Computed values

HISS gives a regular Hf atom (as a self-trapping site) near the interface of HfO2/SiO2 on Si(110) (0.5 Å into the amorphous SiO2 from interface 3, the second interface of SiO2 with HfO2, at a site bonded to 5 O) (remark: one site in one model; shallow levels aren't counted) a stable charge across the gap of Si of 0.00 e.